Simulation summary

ordered Mg₀.₂₅Zn₀.₇₅O (P3m1, #156), (0001) biaxial strain, ε = +1% by DFT (PBEsol) (remark: doubtful) -> ε∞ (isotropic average) 4.509
Li3LaPAs (P3m1) by DFT (PBE) (remark: doubtful) -> ε∞ (isotropic average) 12.46, orientationally averaged refractive index in the long-wavelength limit 3.529
Al4AsSb3 (I-42m), -1.2% biaxial strain in the (001) plane by DFT (PBEsol) (remark: doubtful) -> ε∞ (isotropic average) 11.46, orientationally averaged refractive index in the long-wavelength limit 3.385
ZnTe (F-43m) by DFT (PBE) (remark: doubtful) -> ε∞ (isotropic average) 9.102, orientationally averaged refractive index in the long-wavelength limit 3.017; vs measured: electronic permittivity 7.3 (zincblende), refractive index 2.91 (cubic (-43m), at 700 nm)